Computed values

orthorhombic IrPtGe₂ (space group Pmn2₁), (010) slab, 11.0 Å film / LDA / specific surface energy: 2.33 J/m^2
orthorhombic Nb₂AsP (space group Imm2), (010) slab, 6.9 Å film / r2SCAN / specific surface energy: 2.52 J/m^2
tetragonal tungsten disilicide, (110) slab, 11.4 Å film / LDA (remark: doubtful: it includes the strain energy of another functional's geometry) / specific surface energy: 2.61 J/m^2
tetragonal Mg₃ZnO₄ (space group P4/mmm), (110) slab, 6.4 Å film / PBE+D3(BJ) (remark: doubtful: it includes the strain energy of another functional's geometry) / specific surface energy: 1.40 J/m^2
Cd5Se2Te3 (space group I-4m2), (100) surface, 9.0 Å film / PBEsol / specific surface energy: 0.28 J/m^2
rhombohedral InScNP (space group R3m), (112̄0) slab, 3.8 Å film / PET-MAD-S 1.6+D3(BJ) (machine-learned potential) / specific surface energy: 0.71 J/m^2
monoclinic WMo₃ (space group C2/m), (100) slab, 4.4 Å film / r2SCAN / specific surface energy: 2.98 J/m^2
CsCl-type CoFe, (110) slab, 6.0 Å film / LDA (remark: doubtful: it includes the strain energy of another functional's geometry) / specific surface energy: 3.41 J/m^2
SnSiO4 (space group I-4), (100) surface, 5.3 Å film / PBEsol / specific surface energy: 0.57 J/m^2
omega-zirconium, (0001) slab, 8.3 Å film / SevenNet-0 (machine-learned potential) / specific surface energy: 1.51 J/m^2; vs expt.: Zr (α (hcp), P63/mmc): mean surface energy 1.9 J/m²
AgInTe2 (space group R3m), (11-20) surface, 8.8 Å film / revPBE (remark: doubtful: it includes the strain energy of another functional's geometry) / specific surface energy: -0.01 J/m^2
epsilon-dititanium nitride (space group P4₂/mnm), (100) slab, 9.9 Å film / PBE / specific surface energy: 2.76 J/m^2
Sr2Cl2BrI (space group R3m), (11-20) surface, 7.2 Å film / PBE / specific surface energy: 0.26 J/m^2
orthorhombic Ga₃AsSb₂ (space group Imm2), (010) slab, 6.4 Å film / PBE / specific surface energy: 0.50 J/m^2
Ga3P2Sb (space group P3m1), (11-20) surface, 6.0 Å film / PET-OMAD-S (machine-learned potential) / specific surface energy: 0.66 J/m^2
rhombohedral Cu₂InAlO₄ (space group R3̄m), (112̄0) slab, 4.6 Å film / PBEsol / specific surface energy: 1.06 J/m^2
TiIrO4 (space group Cmmm), (100) surface, 6.4 Å film / PBEsol / specific surface energy: 1.27 J/m^2
zinc-blende InSb (space group F-43m), (110) surface, 6.9 Å film / revPBE (remark: doubtful: it includes the strain energy of another functional's geometry) / specific surface energy: 0.33 J/m^2
monoclinic Co₂AgCu (space group Cm), (010) slab, 3.9 Å film / SevenNet-0 (machine-learned potential) / specific surface energy: 1.73 J/m^2
rhombohedral GaAlAsSb (space group R3m), (112̄0) slab, 4.1 Å film / MACE-MPA-0 (machine-learned potential) / specific surface energy: 0.46 J/m^2
orthorhombic CsRbSiBrI₅ (space group Imm2), (010) slab, 4.0 Å film / LDA (remark: doubtful: it includes the strain energy of another functional's geometry) / specific surface energy: 0.17 J/m^2
TlBiSeTe (space group R3m), (11-20) surface, 4.4 Å film / PET-OMat-S (machine-learned potential) / specific surface energy: 0.17 J/m^2
rhombohedral Cd₅SSe₂Te₂ (space group R3m), (112̄0) slab, 6.7 Å film / PET-MAD-S 1.6 (machine-learned potential) / specific surface energy: 0.34 J/m^2
Sr2ZrTiO6 (space group I4/m), (100) surface, 8.4 Å film / PET-MAD-S 1.6+D3(BJ) (machine-learned potential) / specific surface energy: 1.47 J/m^2